Computed values

r2SCAN run on TiSi (Pnma), additional atom of molybdenum, kick-out configuration on an Si site finished: net Bader charge of molybdenum = -0.39 e, Mo site moment, m(Mo) = 0 μB, relaxation volume = 25.5 Å³, closest Mo-Si contact = 2.35 Å, closest Mo-Ti contact = 2.49 Å
r2SCAN on r2SCAN+rVV10 geometries run on bare Mo(110), surface Mo atom (bonded to 10 Mo, and to C of the adsorbate; level with the adsorbate-free surface's top heavy atom; one of 2 alike) beside intact adsorbed SiPh(OMe)3, coverage 0.65 per nm² finished: initial-state Bader charge of Mo (no core hole) = 0.10 e, QTAIM charge of Mo in the presence of the core hole, including the hole's charge = -0.35 e, max–min spread in initial-state Mo 3d5/2 chemical shifts among like atoms = 0.19 eV
r2SCAN on r2SCAN+rVV10 geometries run on adsorbate-free Ni(111), Mo atom (in ClMoO2; bonded to 2 O and Cl, and to Ni of the surface) of the adsorbed product of the step MoO2Cl2 → MoO2Cl* + Cl*, adsorbed at a surface density of 1.20 × 10¹⁴ per cm² (remark: the product may have lower forms) finished: initial-state Bader charge of Mo (no core hole) = 1.91 e, QTAIM charge of Mo in the presence of the core hole, including the hole's charge = 1.46 e, ground-state spin moment on the molybdenum atom = -0.01 μB, local spin moment ms(Mo) with the core hole present = -0.14 μB, change in adsorbate Bader electron population from the ground state to the core-hole state (overestimates electron transfer) = 1.18